First-principles data

initially bare (110)-oriented rutile TiO2 after a surface uptake of 3.5 × 10¹⁴ HCl/cm², cell area 1.15 nm² | RPBE//r2SCAN+rVV10 (remark: a rebuilt layer, which a real surface needn't reach; sensitive to the slab's thickness) | ΔV_vac relative to the unmodified surface, referenced to the bulk-like potential in the slab interior 0.54 eV